Calculated properties

## Pca2₁ ZrO2 with 6.25% Ge on the cation sites, (001)-oriented film at 0% epitaxial strain, biaxial, one Zr30Ge2O64 special quasirandom structure, uniform switching through the t-phase
r2SCAN results
remark: the same calculation in r2SCAN+rVV10 missed its lab check; real films switch at far lower fields
intrinsic coercive field from the maximum slope of the switching path, forward: 7.4 MV/cm
intrinsic coercive field from the maximum slope of the switching path, backward: 5.7 MV/cm

## gaseous SiH3(SiCl3)
PBE0-D3(BJ) results
molecular dipole: 1.59 D
HOMO level: -8.59 eV
calculated E_gap (HOMO-LUMO): 7.97 eV
zero-point energy (ZPE): 80.2 kJ mol⁻¹
S°(298 K): 373 J/(mol K)
harmonic vibrational frequency of the most intense IR band: 594 cm^-1

## one Au atom on a free-standing trigonal-prismatic (1H) WSe2 monolayer missing one Se atom from its upper face
rev-vdW-DF2 on r2SCAN+rVV10 geometries results
remark: not checked against measurements
through-sheet diffusion barrier from above, starting at the landing site: 5.44 eV
through-sheet diffusion barrier from below, starting at the landing site: 3.50 eV

## the gas-phase ion-pair formation e⁻ + FeS2 → FeS⁺ + S⁻ + e⁻
B2GP-PLYP-D3(BJ)//ωB97X-D3(BJ) results
remark: not checked against measurements; a ground state's spin is unsure
thermodynamic threshold (T = 0 K): 8.48 eV

## P2O5-SiO2 glass with an atomic ratio Si:P of 8:1 (model composition Si32P4O74), reaction P-O + HF → P-F + H-O of one molecule with one P-O bond, single representative site, bond length 1.57 Å, bond angle 132° at the leaving O, nearest neighbors 4 O for the attacked P and 1 P and 1 Si for the leaving O
r2SCAN+rVV10 results
remark: this method missed its lab check on reaction energies; the glass is a bond-switching model
net reaction energy E_rxn (reference: molecule in vacuum and empty glass matrix, negative values favorable): -0.13 eV

## near-interface Si dangling bond (back bonds: 2 Si, 1 O) in HfO2 on Si(001), depth 0.5 Å in the Si, upper (001) face against HfO2, interface 1
TASK results
remark: one site in one model; the same calculation in HSE06 failed its lab check
energy of the 0/-1 charge transition level above the valence-band maximum of silicon: 0.91 eV

## α-quartz SiO2(0001) with a surface concentration of geminal silanols of 9.7 × 10¹⁴ cm⁻², ordered monolayer of the aminosilane C14H16F17NSi (O-H* + R-SiMe2(NMe2) → O-SiMe2R* + HNMe2, R = 1H,1H,2H,2H-perfluorodecyl), packing density 3.25 molecules/nm², 2 per supercell
BEEF-vdW on rev-vdW-DF2 geometries results
remark: not checked against measurements
monolayer formation energy per molecule from the uncoated substrate and the vapor (negative values favorable): 0.11 eV

## C2(ads) → 2 C(ads) on IrAl(110) (Al/Ir termination)
rev-vdW-DF2 results
remark: this method missed its lab check; the surface itself rearranges; only an estimate, as no saddle converged
intrinsic activation energy of the surface step, from the adsorbed reactant: 2.28 eV

## silicon, pair made of substitutional gold and substitutional carbon, charge 0, spin 1/2, about Cs symmetry, nucleus: C with 3 Si at 1.93 Å and 1 Au at 2.23 Å, part of the defect, 4.08 Å from the atom with the most spin
HSE06 results
smallest-magnitude principal component of the carbon-13 HFC tensor: -0.45 MHz
¹³C hyperfine tensor eigenvalue with the second-largest absolute value: -6.37 MHz
principal ¹³C hyperfine coupling constant of largest magnitude: -7.46 MHz
core polarisation term of the ¹³C isotropic HFCC: -1.14 MHz

## TaF5···H pre-reaction complex for gas-phase abstraction leading to TaF4 + HF, multiplicity: doublet
PBE0-D3(BJ)//ωB97X-D3(BJ) results
remark: not checked against measurements; strong spin-orbit coupling is left out
ΔH_298 with respect to the isolated reactants: 0.2 kJ mol⁻¹

## gaseous TiCpMe, name: (cyclopentadienyl)(methyl)titanium
PBE0-D3(BJ)//ωB97X-D3(BJ) results
remark: the singlet is spin-contaminated, so the true gap is probably about twice this
Eel(S = 0) − Eel(S = 1): 0.32 eV

## the reaction cyclo[CH(SiI)CHCHCHCH]* → (Cp)* + SiI* on Si-terminated NiSi2(111)
RPBE//rev-vdW-DF2 results
intrinsic activation energy of the surface step, from the adsorbed reactant: 0.28 eV